DFT results

* freestanding HfO2 membrane with (100) faces and 6 cation layers, derived from the centrosymmetric Pbcn polymorph, hkl in the 4.9 × 5.7 × 5.2 Å cell setting, NH-for-O substitution at 1 per 30 Å² on each face: r2SCAN+rVV10 (remark: not checked against measurements) average bond length of 4-fold coordinated surface N 2.17 Å, average Bader charge on surface N atoms bonded to 4 cations -1.74 e, average bond length of 2-fold coordinated surface O 1.99 Å, average Bader charge on surface O atoms bonded to 2 cations -1.24 e, average bond length of 3-fold coordinated surface O 2.12 Å, average Bader charge on surface O atoms bonded to 3 cations -1.35 e
* m-Hf0.5Zr0.5O2 (001) slab in vacuum (P21/c, 6 cation layers), alternating Hf and Zr planes, 1 × (2 N substituted for 3 O) per 27 Å² cell on each surface: r2SCAN+rVV10 (remark: not checked against measurements) mean bond length of N bound to 4 cations (inside the film) 2.11 Å, mean Bader charge of N bound to 4 cations (inside the film) -1.64 e